DFT results

Compound & Space group & Theory & Remark & Formation energy [eV/atom] \\
\hline
HgPb$_2$I$_4$ & C2/m & MACE-MPA-0 (machine-learned potential) & - & -0.7 \\
Hf$_2$Au$_2$CuZnAl$_2$ & P$\bar{4}$m2 & WC & doubtful: it includes the strain energy of another functional's geometry & -0.4 \\
LiCaP & P$\bar{6}$m2 & PET-OMat-S (machine-learned potential) & - & -0.9 \\
Cs$_2$InSb & Amm2 & r2SCAN meta-GGA & - & -0.5 \\
LaAu$_4$ & I4/mmm & DFT-LDA & doubtful: it includes the strain energy of another functional's geometry & -0.5 \\
B5N4As & I-4 & PET-OMAD-S (machine-learned potential) & - & -0.6 \\
HfPtPdAg & I$\bar{4}$m2 & PET-OMAD-S (machine-learned potential) & - & -0.7 \\
TlScS$_2$ & P6$_3$/mmc & revTPSS & doubtful: it includes the strain energy of another functional's geometry & -1.4 \\
ScIrRhSi2 & I-4m2, No. 119 & SevenNet-l3i5 (machine-learned potential) & - & -1.0 \\
Y$_5$C & R$\bar{3}$m & r2SCAN+SOC & doubtful: it includes the strain energy of another functional's geometry & -0.2 \\
HfPtSi & Pnma & DFT-LDA & doubtful: it includes the strain energy of another functional's geometry & -1.2 \\
NbW$_3$S$_8$ & R$\bar{3}$m & SevenNet-0 (machine-learned potential) & doubtful: it includes the strain energy of another functional's geometry & -0.8 \\